* α-Ge, Er on Ge's site, charge +1, Er relaxed off the site: r2SCAN (remark: rough, as its electronic state depends on the k-points; sensitive to a small gap between the defect's levels; its structure depends on the supercell's size) k_stretch(Er–Ge) for the 2 nearest Ge neighbouring Er or its starting site 6.5 eV/Å², k_stretch(Er–Ge) for the 3rd–4th closest Ge to Er among those adjacent to it or to its initial site 5.2 eV/Å²